Q: What does r2SCAN+rVV10 give for C$_{4}$H$_{16}$B$_{5}$NO$_{11}$ [P1]?
A: The energy above hull is 43 meV/atom, the cohesive energy is 4.93 eV/atom and the density is 1.53 g/cm³.

Task: estimate the r2SCAN meta-GGA result for Mn(BH4)2 [I41/acd].
Answer: nearest neighbours (B–H) 1.22 Å and nearest neighbours (Mn–H) 2.01 Å

Task: estimate the r2SCAN meta-GGA result for HfRu$_{3}$Al$_{2}$ [P4/mmm].
Answer: reflectance (450 nm) 42 %, reflectance (550 nm) 39 %, reflectance (633 nm) 37 % and reflectance (650 nm) 36 %

Q: What does r2SCAN+rVV10 give for CaCuScTe$_{3}$ [Cmcm]?
A: The hole mass (along a) is 0.36 m_e, the hole mass (along c) is 0.36 m_e and the hole mass (along b) is 1.2 m_e.

Task: estimate the r2SCAN meta-GGA result for VMnRh6 [P4/mmm].
Answer: bulk modulus 245 GPa

Q: What does r2SCAN meta-GGA give for Sc2Rh3Ir3B4 [P2/m]?
A: The resistivity times mean free path along worst axis is 26.8 ×10⁻¹⁶ Ω m².

Q: What does r2SCAN meta-GGA give for TaCoIrCu [F$\bar{4}$3m]?
A: The reflectance (450 nm) is 46 %, the reflectance (550 nm) is 52 %, the reflectance (633 nm) is 52 % and the reflectance (650 nm) is 52 %.

Task: estimate the r2SCAN meta-GGA result for KGaP2O7 [P2_1/c].
Answer: formation energy -2.41 eV per atom

Task: estimate the r2SCAN+U result for Cs$_{2}$MnO$_{4}$ [Cc].
Answer: electron effective mass 12.00 electron masses

Task: estimate the r2SCAN meta-GGA result for SrPt5Si3 [Cmcm].
Answer: formation energy -0.89 eV per atom

Task: estimate the r2SCAN meta-GGA result for Na$_{2}$Li$_{2}$PbO$_{4}$ [C2/m].
Answer: electrons per atom (filled shells, Pb 6s) 1.0, band centre from the valence band top (filled shells, Pb 6s) -6.38 eV, electrons per atom (filled shells, Pb 6p) 1.0, band centre from the valence band top (filled shells, Pb 6p) -2.78 eV, electrons per atom (filled shells, O 2p) 5.2 and band centre from the valence band top (filled shells, O 2p) -1.20 eV

Q: What does r2SCAN meta-GGA give for Pd2ZnIn [P4/mmm]?
A: The mean Bader charge (Pd) is -0.54 e, the mean Bader charge (Zn) is 0.47 e and the mean Bader charge (In) is 0.61 e.